Ti$_3$MoMn$_4$ in Im$\bar{3}$m | r²SCAN | largest atomic moment 0.96 μB | magnetisation 0.15 T | size of the spin polarisation at Fermi level 60 %
YFe5O8 in F-43m | r²SCAN | largest atomic moment 3.69 μB | magnetisation 0.97 T | size of the spin polarisation at Fermi level 22 % | lead of parallel spins over the best other order -74 meV per magnetic atom
ZrTi$_3$CrMn$_3$Fe$_4$ in R3m | r²SCAN | largest atomic moment 2.53 μB | magnetisation 0.72 T | size of the spin polarisation at Fermi level 2 %
K2VO(SeO4)2 in Cc | r2SCAN+U+rVV10 (remark: the magnetic order is undecided) | largest atomic moment 0.69 μB | magnetisation 0.00 T | lead of parallel spins over the best other order 0.0 meV per magnetic atom
Co$_2$NbSi in Cmc2$_1$ | r²SCAN (remark: the magnetic order is undecided) | largest atomic moment 2.03 μB | magnetisation 0.42 T | size of the spin polarisation at Fermi level 30 % | lead of parallel spins over the best other order 0.0 meV per magnetic atom
Co$_2$Zr$_2$TaN$_5$ in P1 | r²SCAN (remark: the magnetic order is undecided) | largest atomic moment 2.04 μB | magnetisation 0.18 T | size of the spin polarisation at Fermi level 50 %
CaCdVO3Te in P21 | r²SCAN (remark: the magnetic order is undecided) | largest atomic moment 0.83 μB | magnetisation 0.09 T | size of the spin polarisation at Fermi level 79 % | lead of parallel spins over the best other order 0.0 meV per magnetic atom
Y$_2$FeS$_4$ in P$\bar{1}$ | r2SCAN+rVV10 | largest atomic moment 3.37 μB | magnetisation 0.00 T | size of the spin polarisation at Fermi level 0.00 %
CoSiTe$_4$ in P2/m | r2SCAN+rVV10 | largest atomic moment 1.44 μB | magnetisation 0.00 T | size of the spin polarisation at Fermi level 0.00 % | lead of parallel spins over the best other order -17 meV per magnetic atom
Mn$_3$Si$_2$O$_{10}$ in Pnnm | r2SCAN+U | largest atomic moment 2.50 μB | magnetisation 0.27 T | lead of parallel spins over the best other order -21 meV per magnetic atom
ScV2Ge in P4/mmm | r²SCAN | largest atomic moment 1.95 μB | magnetisation 0.00 T | size of the spin polarisation at Fermi level 0.00 % | lead of parallel spins over the best other order -201 meV per magnetic atom
Sc$_3$Co$_3$GaGe$_2$ in P$\bar{6}$2m | r²SCAN | largest atomic moment 1.53 μB | magnetisation 0.00 T | size of the spin polarisation at Fermi level 0.00 % | lead of parallel spins over the best other order -78 meV per magnetic atom